DFT results

## YC in Fm-3m
r2SCAN+SOC results
ΔE_f: -0.15 eV atom⁻¹

## TiPtTe4 in P-3m1
rev-vdW-DF2 results
ΔE_f: -0.52 eV atom⁻¹

## monoclinic Zr₄TiSe₅ in C2/m, monoclinic
r²SCAN results
ΔE_f: -1.25 eV atom⁻¹

## tetragonal Al₂GeSe in I-42d, tetragonal
DFT-LDA results
remark: doubtful: it includes the strain energy of another functional's geometry
ΔE_f: -0.34 eV atom⁻¹

## rhombohedral GaAuTe₂ in R-3m, rhombohedral
r²SCAN results
ΔE_f: -0.12 eV atom⁻¹

## trigonal ZnHg₂STe₂ in P3m1, trigonal
PET-MAD-S 1.6 (machine-learned potential) results
ΔE_f: -0.30 eV atom⁻¹

## monoclinic IrSn₂ in C2/m, monoclinic
TM results
remark: doubtful: it includes the strain energy of another functional's geometry
ΔE_f: -0.34 eV atom⁻¹

## Na2BrI in Imma
HSE results
ΔE_f: -1.59 eV atom⁻¹

## CdZn3SiO6 in R3m
r²SCAN results
ΔE_f: -1.57 eV atom⁻¹

## hexagonal TaCu₅ in P-62m, hexagonal
r²SCAN results
ΔE_f: 0.10 eV atom⁻¹

## cubic BeO₂ in Pa-3, cubic
r2SCAN+D4 results
ΔE_f: -1.62 eV atom⁻¹

## hexagonal Cu₃Ag in P6₃/mmc, hexagonal
GGA-PBEsol results
ΔE_f: 0.08 eV atom⁻¹

## monoclinic Ti₂ZrMoSe₈ in P2/m, monoclinic
mBEEF results
remark: doubtful: it includes the strain energy of another functional's geometry
ΔE_f: -0.96 eV atom⁻¹

## monoclinic Ag₂AlGaS₂Te₂ in C2, monoclinic
revTPSS results
remark: doubtful: it includes the strain energy of another functional's geometry
ΔE_f: -0.36 eV atom⁻¹

## Sc2GaAlN4 in P4mm
GGA-PBEsol results
ΔE_f: -1.38 eV atom⁻¹

## NbCoSi in R-3m
optB86b-vdW results
remark: doubtful: it includes the strain energy of another functional's geometry
ΔE_f: -0.18 eV atom⁻¹

## trigonal Pb₃Zn₃S₂Se₄ in P3m1, trigonal
HSE results
ΔE_f: -0.60 eV atom⁻¹

## Pt3SiGe4 in Pm
DFT-LDA results
remark: doubtful: it includes the strain energy of another functional's geometry
ΔE_f: -0.29 eV atom⁻¹

## Li2InAsI6 in R-3
HSE results
ΔE_f: -0.78 eV atom⁻¹

## orthorhombic Fr₃RbAg₄ in Pmmm, orthorhombic
HSE results
ΔE_f: 0.15 eV atom⁻¹

## tetragonal Sr₂Zn₃Ga₄Pb in P-4m2, tetragonal
PET-MAD-S 1.6 (machine-learned potential) results
ΔE_f: -0.37 eV atom⁻¹

## triclinic MgCoCl₃I in P1, triclinic
GGA-PBEsol results
ΔE_f: -1.03 eV atom⁻¹

## orthorhombic SrCuMnGe₂ in F222, orthorhombic, F222 configuration
PET-OMat-S (machine-learned potential) results
remark: not the ground state
ΔE_f: -0.33 eV atom⁻¹

## tetragonal LaZn₂GeSb in P4/nmm, tetragonal
GGA-PBEsol results
ΔE_f: -0.40 eV atom⁻¹

## tetragonal Y₂Mn₃NiSi₄ in P-4m2, tetragonal
GGA-PBEsol results
ΔE_f: -0.73 eV atom⁻¹

## hexagonal Zr₆GeSb₂ in P-62m, hexagonal, ordered, space group P-62m, 42% unlike pairs
r2SCAN-L results
remark: doubtful: it includes the strain energy of another functional's geometry
ΔE_f: -0.65 eV atom⁻¹

## trigonal WSSe in P3m1, trigonal, ordered, space group P3m1, 33% unlike pairs
PET-MAD-S 1.6+D3(BJ) (machine-learned potential) results
ΔE_f: -0.81 eV atom⁻¹

## monoclinic In₅Ga₃P₈ in C2/m, monoclinic
r2SCAN+rVV10 results
remark: doubtful: it includes the strain energy of another functional's geometry
ΔE_f: -0.07 eV atom⁻¹

## TaNb2WCo8 in P3m1
MACE-MPA-0 (machine-learned potential) results
ΔE_f: -0.13 eV atom⁻¹

## tetragonal Ta₂RuCo in P4/mmm, tetragonal
DFT-LDA results
remark: doubtful: it includes the strain energy of another functional's geometry
ΔE_f: -0.19 eV atom⁻¹

## monoclinic Pb₂Si₃O₈ in C2/m, monoclinic
GGA-PBEsol results
remark: doubtful: it relaxed to a cell whose proportions differ from the given one's by over 8%
ΔE_f: -2.28 eV atom⁻¹

## CaSeF6 in C2/m
PET-MAD-S 1.6 (machine-learned potential) results
ΔE_f: -2.60 eV atom⁻¹